When the reaction MoF6 → MoF6* (between the inhibitors) at a full inhibitor layer of butanal (bound by butanal → C4H7O* + ½ H2; 5.6 per nm²) on clean TiN(100) surface (1.78 nm² cell) is calculated with optB88-vdW//r²SCAN+rVV10 (remark: not checked against measurements; the top may be a constrained point on the way into the layer), the TS energy relative to separated reactants is -0.68 eV.
When the reaction N-H* + Hf(NMe2)4 → N-Hf(NMe2)3* + HNMe2 (Hf(NMe2)4 = tetrakis(dimethylamido)hafnium) at a full inhibitor layer of pivalic acid (bound by tBuCOOH + NH2* → C5H9O2* + NH3; 3.4 per nm²) on amorphous Si$_{3}$N$_{4}$ surface with 4.3 NH$_{2}$ nm⁻² and 4.3 NH nm⁻² (1.16 nm² cell) is calculated with optB88-vdW//r²SCAN+rVV10 (remark: not checked against measurements; from a constrained structure, not a true saddle; its edge-sharing tetrahedra may be unusually reactive; one patch of a glass that a learned potential made; the slab has a lower form), the TS energy relative to separated reactants is 8.90 eV, the activation energy E$_{a}$ referenced to the adsorbed state is 9.78 eV and the inhibitor-induced shift in transition-state energy (inhibited minus uninhibited surface, each at its best site) is 9.83 eV.
We ran optB88-vdW//r²SCAN+rVV10 on the reaction [C4H7O]* + Hf(OtBu)4 → OtBu* + [C4H7O]Hf(OtBu)3* (Hf(OtBu)4 = tetrakis(tert-butoxo)hafnium) at a full inhibitor layer of butanal (bound by butanal → C4H7O* + ½ H2; 4.0 per nm²) on clean (110) surface of tungsten (1.48 nm² cell) (remark: not checked against measurements; from a constrained structure, not a true saddle) and found that its TS energy relative to separated reactants is 3.86 eV and its activation energy E$_{a}$ referenced to the adsorbed state is 4.90 eV.
We ran r²SCAN+rVV10 on the reaction O-H* + Hf(MeCp)2Me2 → O-Hf(MeCp)Me2* + MeCpH (Hf(MeCp)2Me2 = dimethylbis(methylcyclopentadienyl)hafnium) at a full inhibitor layer of aniline (bound by aniline + OH* → C6H6N* + H2O; 4.2 per nm²) on amorphous HfO$_{2}$ surface with an OH density of 6.7 nm⁻² (1.19 nm² cell) (remark: not checked against measurements; from a constrained structure, not a true saddle; one patch of a glass that a learned potential made) and found that its TS energy relative to separated reactants is 5.88 eV and its inhibitor-induced shift in transition-state energy (inhibited minus uninhibited surface, each at its best site) is 5.93 eV.
We ran optB88-vdW//r²SCAN+rVV10 on the reaction Hf(NEtMe)4 → Hf(NEtMe)3* + NEtMe* (Hf(NEtMe)4 = tetrakis(ethylmethylamido)hafnium) at a full inhibitor layer of butanethiol (bound by BuSH → C4H9S* + ½ H2; 6.1 per nm²), less one molecule per cell, on clean (111) surface of copper (1.48 nm² cell) (remark: not checked against measurements; a surface atom is drawn up, over an unknown barrier; from a constrained structure, not a true saddle) and found that its TS energy relative to separated reactants is 2.47 eV, its activation energy E$_{a}$ referenced to the adsorbed state is 3.41 eV and its inhibitor-induced shift in transition-state energy (inhibited minus uninhibited surface, each at its best site) is 3.58 eV.
We ran rev-vdW-DF2//r²SCAN+rVV10 on the reaction HfCp(NMe2)3 → Hf(C5H5)(NMe2)2* + NMe2* (HfCp(NMe2)3 = (cyclopentadienyl)tris(dimethylamido)hafnium) at a full inhibitor layer of hexafluoroacetylacetone (enol) (bound by Hhfac → C5HO2F6* + ½ H2; 2.5 per nm²) on bare Ru(0001) (1.57 nm² cell) (remark: not checked against measurements; from a constrained structure, not a true saddle; the inhibitors move aside, over an unknown barrier) and found that its TS energy relative to separated reactants is 2.26 eV, its activation energy E$_{a}$ referenced to the adsorbed state is 2.96 eV and its inhibitor-induced shift in transition-state energy (inhibited minus uninhibited surface, each at its best site) is 4.04 eV.
When the reaction [C6H4N3]* + MoO2Cl2 → Cl* + [C6H4N3]MoO2Cl at a full inhibitor layer of benzotriazole (bound by benzotriazole + OH* → C6H4N3* + H2O; 2.1 per nm²), less one molecule per cell, on amorphous SiO$_{2}$ surface with an OH density of 4.1 nm⁻² (1.45 nm² cell) is calculated with r²SCAN+rVV10 (remark: not checked against measurements; an unconfirmed saddle; one patch of a glass that a learned potential made; the reference layer relaxed to a lower form; the slab has a lower form), the TS energy relative to separated reactants is 0.70 eV and the activation energy E$_{a}$ referenced to the adsorbed state is 1.55 eV.
We ran rev-vdW-DF2//r²SCAN+rVV10 on the reaction MoCl5 → MoCl4* + Cl* at a full inhibitor layer of acetic acid (bound by AcOH + OH* → C2H3O2* + H2O; 5.4 per nm²), less one molecule per cell, on amorphous Al2O3 with 7.2 OH per nm² (1.11 nm² cell) (remark: not checked against measurements; a structure isn't fully relaxed; from a constrained structure, not a true saddle; one patch of a glass that a learned potential made; the reference layer relaxed to a lower form; the slab has a lower form) and found that its TS energy relative to separated reactants is 1.56 eV, its activation energy E$_{a}$ referenced to the adsorbed state is 2.59 eV and its inhibitor-induced shift in transition-state energy (inhibited minus uninhibited surface, each at its best site) is 2.97 eV.
We ran optB88-vdW//r²SCAN+rVV10 on the reaction Mo(PhEt)2 → C16H19Mo* + H* (by C-H scission; Mo(PhEt)2 = bis(ethylbenzene)molybdenum) at a full inhibitor layer of 3-hexyne (bound by hexyne → C6H9* + ½ H2; 3.3 per nm²) on clean (110) surface of molybdenum (1.54 nm² cell) (remark: not checked against measurements; a structure isn't fully relaxed) and found that its TS energy relative to separated reactants is 1.26 eV, its inhibitor-induced shift in transition-state energy (inhibited minus uninhibited surface, each at its best site) is 4.12 eV and its ΔE, separated reactants → adsorbed products is 0.38 eV.
We ran optB88-vdW//r²SCAN+rVV10 on the reaction RuO4 → RuO3* + O* (with further changes of bonds, opening one of the surface's Si-Si bonds, with one of its O inserted into a bond of the surface) on Si(100)-2×1:H, with a single H on every dimer atom (1.18 nm² cell) (remark: r2SCAN+rVV10 missed its lab check on barriers; a higher saddle may lie on the way; a spin crossing wasn't calculated; a structure isn't fully relaxed; an unconfirmed saddle; other bonds change too; the path was followed in a higher electronic state) and found that its TS energy relative to separated reactants is -3.78 eV and its highest energy barrier from a minimum lying on the path itself is 0.22 eV.
We ran HSE06-D3(BJ)//r²SCAN+rVV10 on the reaction [C6H6N]* + Ru(tmm)(CO)3 → [C6H6N]Ru(tmm)(CO)2* + CO (Ru(tmm)(CO)3 = tricarbonyl(trimethylenemethane)ruthenium) at a full inhibitor layer of aniline (bound by aniline + OH* → C6H6N* + H2O; 2.7 per nm²) on amorphous TiO$_{2}$ surface with an OH density of 4.1 nm⁻² (1.46 nm² cell) (remark: not checked against measurements; an unconfirmed saddle; one patch of a glass that a learned potential made) and found that its TS energy relative to separated reactants is 1.04 eV and its activation energy E$_{a}$ referenced to the adsorbed state is 2.01 eV.
When the reaction MoOCl4 → MoCl4* + O* on clean (110) surface of tantalum (1.23 nm² cell) is calculated with RPBE//r²SCAN+rVV10 (remark: r2SCAN+rVV10 missed its lab check on barriers; a higher saddle may lie on the way), the TS energy relative to separated reactants is -5.30 eV and the highest energy barrier from a minimum lying on the path itself is 0.28 eV.